## In4Hf3O12 (#146)
PBE results
mass density: 8.25 g/cm³
formation energy ΔE_cp relative to the most competing phases: 48 meV per atom
cohesive energy E_c: 5.88 eV/atom

## CrP2O7 (#5)
r2SCAN+rVV10 results
mass density: 3.50 g/cm³
formation energy ΔE_cp relative to the most competing phases: 18 meV per atom
cohesive energy E_c: 5.36 eV/atom
electronic density of states at the Fermi level N(E_F): 0.17 per eV per atom

## (C3H3N3)2(I2) (#12)
r2SCAN+D4 results
mass density: 2.31 g/cm³
formation energy ΔE_cp relative to the most competing phases: 314 meV per atom

## CsBaI3 (#63)
r2SCAN+rVV10 results
mass density: 4.27 g/cm³
formation energy ΔE_cp relative to the most competing phases: 48 meV per atom
cohesive energy E_c: 3.42 eV/atom
experiment: CsBaI3 (phase not stated): density 4.8 g/cm³ (single crystal, Eu-doped)

## Ti4FeP (#97)
r²SCAN results
mass density: 5.21 g/cm³
formation energy ΔE_cp relative to the most competing phases: 125 meV per atom
cohesive energy E_c: 5.03 eV/atom
electronic density of states at the Fermi level N(E_F): 0.93 per eV per atom

## Bi4CuCoO8 (#85)
r2SCAN+U results
mass density: 8.40 g/cm³
formation energy ΔE_cp relative to the most competing phases: 14 meV per atom

## Li2SnV3O8 (#9)
r2SCAN+U results
mass density: 4.75 g/cm³
formation energy ΔE_cp relative to the most competing phases: 6 meV per atom

## Hg2CoSe3 (#115)
r²SCAN results
mass density: 7.28 g/cm³
formation energy ΔE_cp relative to the most competing phases: 27 meV per atom
cohesive energy E_c: 2.46 eV/atom
electronic density of states at the Fermi level N(E_F): 0.00 per eV per atom

## Mg3PoSe2 (#9)
r2SCAN+rVV10 results
mass density: 4.19 g/cm³
formation energy ΔE_cp relative to the most competing phases: 35 meV per atom
cohesive energy E_c: 3.41 eV/atom

## Cs2AgScI6 (#225)
r2SCAN+rVV10 results
mass density: 4.86 g/cm³
formation energy ΔE_cp relative to the most competing phases: 21 meV per atom
cohesive energy E_c: 3.13 eV/atom

## CoNiPd2Sn4 (#10)
r²SCAN results
mass density: 9.01 g/cm³
formation energy ΔE_cp relative to the most competing phases: 79 meV per atom
cohesive energy E_c: 4.05 eV/atom
electronic density of states at the Fermi level N(E_F): 0.51 per eV per atom

## CoBeB (#69)
r²SCAN results
mass density: 5.62 g/cm³
cohesive energy E_c: 5.10 eV/atom
electronic density of states at the Fermi level N(E_F): 0.24 per eV per atom

## Pb2GaCl7 (#11)
r2SCAN+rVV10 results
mass density: 4.27 g/cm³
formation energy ΔE_cp relative to the most competing phases: 13 meV per atom
cohesive energy E_c: 3.27 eV/atom

## delafossite AgTaN2 (#166)
r2SCAN+rVV10 results
mass density: 9.87 g/cm³
formation energy ΔE_cp relative to the most competing phases: 225 meV per atom
cohesive energy E_c: 5.93 eV/atom

## MgHgO2 (#166)
r²SCAN results
mass density: 8.00 g/cm³
formation energy ΔE_cp relative to the most competing phases: -2 meV per atom
cohesive energy E_c: 3.65 eV/atom

## LiNi3F12 (#146)
r2SCAN+U results
mass density: 4.02 g/cm³